Simulation summary

crystal, space group, functional, room-temperature resistivity [μΩ-cm]
BiBa3O, "Pm-3m, cubic", PBEsol + SOC, 41